Simulation summary

At the DFT-r2SCAN level, As4Bi3SbSc4Y4 (R3m) shows an energy of mixing from ScYAsSb and ScYAsBi in the R3m structure of 0.860 meV/atom.